Computed values

## antifluorite Mg₂Si, uniaxial strain ∥ [111]: +1.6%
PBE results
strain energy: 1.754 meV/atom
uniaxial stress (tension positive): 1.597 GPa

## LiF (space group Fm-3m), +2% uniaxial strain along [001]
PBE results
strain energy: 0.806 meV/atom
uniaxial stress (tension positive): 1.488 GPa